Simulation summary

[DFT-r2SCAN] interstitial N at the Σ5 (310)[001] symmetric tilt grain boundary in fluorite NiSi2, solute coverage of one atom per 0.92 nm² (remark: not checked against measurements; may depend strongly on the coverage; the fracture surfaces are metastable; the cut leaves faces that lie above the crystal's plain ones): Rice-Wang change in work of separation per solute atom, solute left in its as-cleaved position (negative if embrittling) = 0.29 eV, areal change in separation energy caused by the solute, with no solute rearrangement to other sites on the fracture surface = 0.05 J/m^2, free-surface segregation energy from an interstitial site in bulk NiSi2 (negative if bound), solute left where the cleavage finds it = -1.67 eV
[DFT-PBEsol] S at the (11-22)[1-100] symmetric tilt grain boundary of hcp Ru, solute coverage of one atom per 0.95 nm² (remark: only its sign in r2SCAN was checked against measurements): Rice-Wang embrittlement energy per solute atom, signed negative for embrittlers and positive for cohesion enhancers, solute at its lowest-energy site on either fracture surface = -3.95 eV
[DFT-r2SCAN] Sn at the coincidence-site interface formed by Ru(0001) and 3C-SiC(111) with Si termination, Γ = 1/0.76 atoms/nm², 4:3 interface supercell, twisted by 30°, SiC lattice strained 1.4% and 1.4% (remark: this method missed its lab check; an idealized interface, with no sites tried inside the SiC; includes a transfer of charge that parted faces wouldn't have): change in Griffith work of interfacial separation per solute atom (Rice-Wang, negative if embrittling), solute on the SiC fracture surface = -1.32 eV, W_sep(segregated) − W_sep(clean) per unit area, solute on the SiC fracture surface = -0.28 J/m^2
[DFT-PBEsol] Ti segregated to the coincidence interface between Ir(111) and TiN(001), Γ = 1/1.02 atoms/nm², 16:11 interface supercell, twisted by 4.3°, TiN lattice strained 3.6% and 0.3% (remark: the same calculation in r2SCAN missed its lab check; an idealized interface, with no sites tried inside the TiN): change in Griffith work of interfacial separation per solute atom (Rice-Wang, negative if embrittling), solute on the TiN fracture surface = 4.78 eV
[DFT-PBEsol] V solute at the Σ3 (111)[1-10] STGB in fcc Cu, solute coverage of one atom per 0.66 nm² (remark: only its sign in r2SCAN was checked against measurements): Rice-Wang embrittlement energy per solute atom, signed negative for embrittlers and positive for cohesion enhancers, solute at its lowest-energy site on either fracture surface = -0.01 eV
[RPBE] P in place of Mo at the coincidence heterointerface of tetragonal MoSi2(110) and pure Ru(0001), one solute atom per 1.24 nm², with Ru strained 1.6% and 1.3% to fit a 7:19 surface-cell match at 4.2° rotation (remark: the same calculation in r2SCAN missed its lab check; an idealized interface, with no sites tried inside the Ru; the conductor would break within itself first): change in Griffith work of interfacial separation per solute atom (Rice-Wang, negative if embrittling), solute on the MoSi2 fracture surface = -1.10 eV
[DFT-PBEsol] F at the Σ5 (210)[001] symmetric tilt grain boundary in bcc W, one solute atom per 0.90 nm² (remark: only its sign in r2SCAN was checked against measurements): Rice-Wang embrittlement energy per solute atom, signed negative for embrittlers and positive for cohesion enhancers, solute at its lowest-energy site on either fracture surface = -3.88 eV
[RPBE] Ta at the coincidence interface of Cu(001) with TiN(001), one solute atom per 0.83 nm², matched at 13:9 surface cells, rotated by 33.7°, TiN strained by 1.5% and 1.5% (remark: the same calculation in r2SCAN missed its lab check; an idealized interface, with no sites tried inside the TiN): change in Griffith work of interfacial separation per solute atom (Rice-Wang, negative if embrittling), solute on the TiN fracture surface = 4.25 eV
[DFT-r2SCAN] interstitial F at the coincidence interface of tetragonal MoSi2(110) with O-terminated α-quartz SiO2(0001), Γ = 1/1.59 atoms/nm², 9:7 interface supercell, twisted by 19°, SiO2 lattice strained 4.4% and 4% (remark: this method missed its lab check; an idealized interface, with no sites tried inside the SiO2; the partner has distorted; on the faces it's nearly two separate defects; the conductor would break within itself first; the fracture surfaces are metastable; the bare oxygen-rich face may have a lower form): change in Griffith work of interfacial separation per solute atom (Rice-Wang, negative if embrittling), solute on the MoSi2 fracture surface = 0.01 eV, W_sep(segregated) − W_sep(clean) per unit area, solute on the MoSi2 fracture surface = 0.00 J/m^2
[DFT-r2SCAN] P substituting for Al at the Σ5 (210)[001] symmetric tilt grain boundary in CsCl-type RuAl, one solute atom per 1.19 nm² (remark: not checked against measurements; the host has moments that may be an artifact): Rice-Wang embrittlement energy per solute atom, signed negative for embrittlers and positive for cohesion enhancers, solute at its lowest-energy site on either fracture surface = 0.24 eV, Δ(2γ_int), solute at its most stable site on either fracture surface = 0.03 J/m^2, free surface segregation energy E_seg (bulk RuAl substitutional reference, solute in its lowest-energy site on either fracture surface, exothermic negative) = -0.60 eV
[DFT-r2SCAN] interfacial C at coincident W(001)/TiN(001), Γ = 1/0.80 atoms/nm², 8:9 interface supercell, twisted by 45°, TiN lattice strained -0.2% and -0.2% (remark: this method missed its lab check; an idealized interface, with no sites tried inside the TiN): change in Griffith work of interfacial separation per solute atom (Rice-Wang, negative if embrittling), solute on the TiN fracture surface = 2.79 eV, W_sep(segregated) − W_sep(clean) per unit area, solute on the TiN fracture surface = 0.56 J/m^2
[DFT-PBEsol] O interstitial segregant at the (114)[1-10] symmetrical tilt grain boundary in C11b-type MoSi2, solute coverage of one atom per 0.81 nm² (remark: not checked against measurements; the fracture surfaces are metastable): Rice-Wang embrittlement energy per solute atom, signed negative for embrittlers and positive for cohesion enhancers, solute at its lowest-energy site on either fracture surface = -2.14 eV